Formula, Symmetry, Case, Theory, Remark, Bond length N-N (at the defect) [Å]
β-N4Si3, "P63/m, hexagonal", "N self-interstitial, charge +1, C1 symmetry", RPBE at r2SCAN's lattice, the structure may be metastable in r2SCAN, 1.269
alpha-GaN, -, "N self-interstitial, charge +1, Cs symmetry", RPBE at r2SCAN's lattice, -, 1.272
alpha-Al2O3, -, "N on the O site next to N on the O site, charge 0, C1 symmetry", RPBE at r2SCAN's lattice, -, 1.706
monoclinic HfO2, -, "N in an interstitial position next to N in an interstitial position, charge -2, at a 3-fold site of O, C1 symmetry", PBEsol at r2SCAN's lattice, -, 1.243